{"formula": "a free-standing (001) film of 2 cation layers cut from monoclinic (P21/c) Hf0.5Zr0.5O2", "case": "Hf and Zr in alternate planes, bare", "xc": "r²SCAN+rVV10", "remark": "not checked against measurements; it may have no barrier to the lower form; only metastable", "tensile (+) or compressive (−) surface stress along the cell's 5.11 Å axis [N/m]": 2.28, "tension-positive surface stress at right angles to the cell's 5.11 Å side [N/m]": 1.61, "magnitude of the surface shear stress along the 5.11 Å cell edge [N/m]": 1.57}